DFT results

When CsAuS2 (No. 127) (in the RbAuS2 lattice) is calculated with HSEsol, the theoretical band gap is 1.8 eV.